First-principles data

gaseous TiF2(NMe2)2, name: bis(dimethylamido)difluorotitanium | ωB97M-V//ωB97X-D3(BJ) | N 2p share of the orbital emptied by vertical ionization: 65 % | H 1s share of the orbital emptied by vertical ionization: 16 % | Ti 3d share of the orbital emptied by vertical ionization: 10 % | root-mean-square radius of the orbital emptied by vertical ionization: 1.5 Å
gaseous BMe2(NCO), name: (isocyanato)dimethylborane | ωB97M-V//ωB97X-D3(BJ) | N 2p share of the orbital emptied by vertical ionization: 35 % | C 2p share of the orbital emptied by vertical ionization: 33 % | O 2p share of the orbital emptied by vertical ionization: 18 % | B 2p share of the orbital emptied by vertical ionization: 6 % | root-mean-square radius of the orbital emptied by vertical ionization: 2.0 Å
gaseous GaH2(NiPr2), name: (diisopropylamido)dihydridogallium | ωB97M-V//ωB97X-D3(BJ) | N 2p share of the orbital emptied by vertical ionization: 70 % | C 2p share of the orbital emptied by vertical ionization: 14 % | Ga 4p share of the orbital emptied by vertical ionization: 8 % | root-mean-square radius of the orbital emptied by vertical ionization: 1.6 Å
gaseous Ti(NHMe)4, name: tetrakis(methylamido)titanium | ωB97M-V//ωB97X-D3(BJ) | N 2p share of the orbital emptied by vertical ionization: 80 % | H 1s share of the orbital emptied by vertical ionization: 10 % | Ti 3d share of the orbital emptied by vertical ionization: 6 % | root-mean-square radius of the orbital emptied by vertical ionization: 1.9 Å
gaseous Htriaz, name: 1,3-diisopropyltriazene | ωB97M-V//ωB97X-D3(BJ) | N 2p share of the orbital emptied by vertical ionization: 79 % | C 2p share of the orbital emptied by vertical ionization: 11 % | N 2s share of the orbital emptied by vertical ionization: 4 % | root-mean-square radius of the orbital emptied by vertical ionization: 1.8 Å
gaseous Cu(NEtMe), name: (ethylmethylamido)copper | ωB97M-V//ωB97X-D3(BJ) | N 2p share of the orbital emptied by vertical ionization: 69 % | H 1s share of the orbital emptied by vertical ionization: 16 % | Cu 3d share of the orbital emptied by vertical ionization: 5 % | root-mean-square radius of the orbital emptied by vertical ionization: 1.6 Å
gaseous SiH3(NHtBu), name: (tert-butylamino)silane | ωB97M-V//ωB97X-D3(BJ) | N 2p share of the orbital emptied by vertical ionization: 71 % | H 1s share of the orbital emptied by vertical ionization: 14 % | C 2p share of the orbital emptied by vertical ionization: 12 % | root-mean-square radius of the orbital emptied by vertical ionization: 1.6 Å
gaseous SiMe3(NMe2), name: (dimethylamino)trimethylsilane (DMATMS) | ωB97M-V//ωB97X-D3(BJ) | N 2p share of the orbital emptied by vertical ionization: 68 % | H 1s share of the orbital emptied by vertical ionization: 17 % | C 2p share of the orbital emptied by vertical ionization: 11 % | root-mean-square radius of the orbital emptied by vertical ionization: 1.7 Å